{"formula": "Ti2V2N", "sg": "P4/mmm", "xc": "HISS", "remark": "doubtful: the cell and its end members may not have kept one structure", "Ti4N–V4N mixing energy (Pm-3m endmembers as reference) [meV per atom]": -65.17}
{"formula": "Al3Hf3Ir2Rh (10-10)", "sg": "No. 189", "case": "thickness t = 18.6 Å", "xc": "r²SCAN", "average DOS within approximately ±0.2 eV of the Fermi level [states/eV per atom]": 0.576}